vdW-DF-C09 run on SO2 in P2_1, pressurized to 1.5 GPa finished: lowest zone-center optical phonon frequency (negative if imaginary) = 84.93 cm^-1